Computed values

compound, case, method, remark, result
amorphous InGaZnO_x (In/Ga/Zn molar ratio 1/1/2), "O vacancy (charge +1; the missing O was bonded to 2 Ga and 1 Zn; nearest metals Ga at 1.9 Å, Zn at 2.6 Å, Ga at 2.9 Å, Zn at 3.1 Å and Zn at 3.2 Å)", LAK on r2SCAN geometries, not checked against measurements; a learned potential made the glass; this form is never the stable one in HSE06, "standard deviation σ of the entire In, Ga and H hyperfine pattern in ESR 83.2 mT; residual In, Ga and H hyperfine-induced ESR width without the dominant nucleus (SD of the full spectrum about its centre) 5.3 mT; spin participation ratio (as a fraction of a cell of about 160 atoms) 0.033"
amorphous InGaZnO_x (In/Ga/Zn molar ratio 10/1/1), "O vacancy (charge +1; the missing O was bonded to 4 In; nearest metals In at 2.2 Å, In at 2.2 Å, In at 2.3 Å, In at 2.3 Å and In at 3.4 Å)", LAK on r2SCAN geometries, not checked against measurements; a learned potential made the glass; it may ionize in a larger cell; this form is never the stable one in HSE06, "standard deviation σ of the entire In, Ga and H hyperfine pattern in ESR 159.2 mT; residual In, Ga and H hyperfine-induced ESR width without the dominant nucleus (SD of the full spectrum about its centre) 48.6 mT; spin participation ratio (as a fraction of a cell of about 180 atoms) 0.095"
amorphous InGaZnO_x (In/Ga/Zn molar ratio 1/3/6), O vacancy holding one H (charge 0; with one electron trapped on metals), HSE06 on r2SCAN geometries, not checked against measurements; a learned potential made the glass; such forms are almost never the stable ones; some sites may ionize in a larger cell, "total In, Ga and H hyperfine broadening of the ESR signal (1σ), average of 14 sites 57.3 mT; narrowest overall EPR linewidth (standard deviation) from In, Ga and H hyperfine interactions across 14 sites 2.7 mT; σ of the entire EPR pattern (In, Ga and H hfs), max of 14 sites 109.0 mT; 1σ spread over 14 sites in the rms width of the full EPR spectrum due to In, Ga and H hyperfine splittings 38.4 mT"
am-InGaZnO4, "O vacancy (charge +1; the missing O was bonded to 1 In, 1 Ga and 1 Zn; nearest metals In at 1.9 Å, Zn at 2.1 Å, Ga at 2.3 Å, In at 3.0 Å and In at 3.4 Å)", HSE06 on r2SCAN geometries, not checked against measurements; a learned potential made the glass; it may ionize in a larger cell; this form is never the stable one in HSE06, "standard deviation σ of the entire In, Ga and H hyperfine pattern in ESR 393.1 mT; residual In, Ga and H hyperfine-induced ESR width without the dominant nucleus (SD of the full spectrum about its centre) 21.4 mT; spin participation ratio (as a fraction of a cell of about 170 atoms) 0.048"